Task: estimate the DFT-r2SCAN result for NaMnCr3S6 (C2, no. 5).
Answer: magnetic moment 1.3 μ_B/atom

Task: estimate the HSEsol result for Cu2ZnGeTe4 (I-42m).
Answer: magnetic moment 0.0 μ_B/atom

Q: What does DFT-r2SCAN give for Yb2PI (R-3m, no. 166)?
A: The magnetic moment is 0.0 μ_B/atom.

Task: estimate the rev-vdW-DF2 result for CuSiO3 (C2/c).
Answer: magnetic moment 0.0 μ_B/atom

Task: estimate the DFT-r2SCAN result for ThIn (I41/amd, no. 141).
Answer: magnetic moment 0.1 μ_B/atom

Task: estimate the DFT-r2SCAN result for MgSc2Cl6 (Fdd2, no. 43).
Answer: magnetic moment 0.0 μ_B/atom

Task: estimate the PBE+U result for manganese metavanadate (MnV2O6) (I4/mmm, no. 139).
Answer: magnetic moment 0.0 μ_B/atom

Q: What does optB86b-vdW give for Sb(NH3)Cl5 (Cm, no. 8)?
A: The magnetic moment is 0.0 μ_B/atom.

Task: estimate the DFT-PBE result for Ni2CoCl6 (P-31m).
Answer: magnetic moment 0.0 μ_B/atom

Q: What does DFT-r2SCAN give for CsScI3 (P63/mmc, no. 194)?
A: The magnetic moment is 0.0 μ_B/atom.

Task: estimate the DFT-PBE result for sodium yttrium chloride (Na3YCl6) (R-3, no. 148).
Answer: magnetic moment 0.0 μ_B/atom

Q: What does DFT-r2SCAN give for Zr6FeBi2 (P-62m)?
A: The magnetic moment is 0.0 μ_B/atom.